Computed values

* N on O's site with added F near the interface of amorphous HfO2 on amorphous In2O3, 5.5 Å into the amorphous In2O3 from interface 1: HSE06 (remark: one site in one model; shallow levels aren't counted; includes a wider rearrangement of the stack; its depth differs with its charge) stable charge with the Fermi level at the VBM of amorphous In2O3 6 e, stable charge with the Fermi level at the CBM of amorphous In2O3 4 e